Task: estimate the r2SCAN+rVV10 result for UGeTe₄ in Cmc2₁.
Answer: valence band DOS mass 6.5 mₑ, effective density of states in the valence band at 300 K 4.1e+20 cm^-3 and separation of the two highest valence bands in the VBM spin channel 0.00 eV

Task: estimate the r2SCAN+rVV10 result for C₂₂H₂₄Cd₂N₆O₁₄ in P-1.
Answer: valence band DOS mass 13 mₑ, effective density of states in the valence band at 300 K 1.2e+21 cm^-3 and energy separation between the two highest valence bands 0.03 eV

Task: estimate the r²SCAN result for Tl₂PbSnF₆ in P1.
Answer: valence band DOS mass 2.3 mₑ, effective density of states in the valence band at 300 K 8.5e+19 cm^-3 and energy separation between the two highest valence bands 1.24 eV

Task: estimate the r2SCAN+rVV10 result for tantalum diselenide in Pm.
Answer: valence band DOS mass 4.8 mₑ, effective density of states in the valence band at 300 K 2.6e+20 cm^-3 and separation of the two highest valence bands in the VBM spin channel 0.11 eV

Q: What does r2SCAN+rVV10 give for AgZrCl₆ in C2/m?
A: The valence band DOS mass is 5.9 mₑ, the effective density of states in the valence band at 300 K is 3.6e+20 cm^-3 and the separation of the two highest valence bands in the VBM spin channel is 0.14 eV.

Task: estimate the r2SCAN+rVV10 result for C₁₂H₆F₂N₂O₄Zn in Fdd2.
Answer: valence band DOS mass 8.4 mₑ, effective density of states in the valence band at 300 K 6.1e+20 cm^-3 and energy separation between the two highest valence bands 0.00 eV

Task: estimate the r2SCAN+rVV10 result for Zn₂ICl₃ in Pmm2.
Answer: valence band DOS mass 2.3 mₑ, effective density of states in the valence band at 300 K 8.6e+19 cm^-3 and energy separation between the two highest valence bands 1.80 eV

Task: estimate the r2SCAN+rVV10 result for SbNS in P21/c.
Answer: valence band DOS mass 3.6 mₑ, effective density of states in the valence band at 300 K 1.7e+20 cm^-3 and energy separation between the two highest valence bands 0.00 eV

Q: What does r2SCAN+U+rVV10 give for Mg₂NiBr₆ in C2/m?
A: The valence band DOS mass is 3.4 mₑ, the effective density of states in the valence band at 300 K is 1.6e+20 cm^-3 and the separation of the two highest valence bands in the VBM spin channel is 0.07 eV.

Task: estimate the r2SCAN+rVV10 result for C10H12I4N2Pb in P21/c.
Answer: valence band DOS mass 0.62 mₑ, effective density of states in the valence band at 300 K 1.2e+19 cm^-3 and energy separation between the two highest valence bands 0.22 eV

Task: estimate the r2SCAN+rVV10 result for Y(SeH)Se in Pmn2₁.
Answer: valence band DOS mass 1.3 mₑ, effective density of states in the valence band at 300 K 3.7e+19 cm^-3 and energy separation between the two highest valence bands 0.00 eV

Task: estimate the r2SCAN+U result for SrFeO2I in C2/m.
Answer: valence band DOS mass 3.5 mₑ, effective density of states in the valence band at 300 K 1.6e+20 cm^-3 and separation of the two highest valence bands in the VBM spin channel 0.07 eV